Computed values

Compound  Symmetry  Functional  Computed band-gap energy [eV]  experimental value
hexagonal hafnium disilicide  P6_222  PBEsol  0.00  HfSi2 (Cmcm): band gap = 0 eV (metallic, no gap)